Calculated properties

## Sc₂ZrNiCu₂AlGa₂ [Amm2]
PBEsol results
remark: doubtful: the cell and its end members may not have kept one structure
ΔE_mix vs. Amm2 Sc₂ZrNiCu₂Al₃ and Amm2 Sc₂ZrNiCu₂Ga₃: 2.728 meV per atom